Simulation summary

r²SCAN+rVV10 run on hydroxylated monoclinic HfO2(-111) surface (2.3 terminal OH/nm², 2.3 bridging OH/nm²), surface Hf atom (bonded to 6 O, and to O of the adsorbate; 1.8 Å below the adsorbate-free surface's top heavy atom) beside the adsorbed product of the step (O)2Hf(NEtMe)2* + H2O → (O)2Hf(NEtMe)(OH)* + HNEtMe (earlier: Hf(NEtMe)4 binds at O-H and loses NEtMe as HNEtMe, then the grafted group loses NEtMe as HNEtMe to another O-H), 0.76 nm⁻² coverage (remark: the product may have lower forms) finished: shortest Hf–O bond length = 2.07 Å, maximum Hf–O bond length = 2.33 Å, substrate–adsorbate bond distance d(Hf–O) = 2.18 Å